Computed values

## NaCl2F8 [C2/c]
r2SCAN results
energy above the hull (EAH): 71 meV per atom
cohesive energy per atom: 2.01 eV per atom
ρ: 2.41 g/cm³

## MgAgIn14 [P4/mmm]
r2SCAN results
energy above the hull (EAH): 40 meV per atom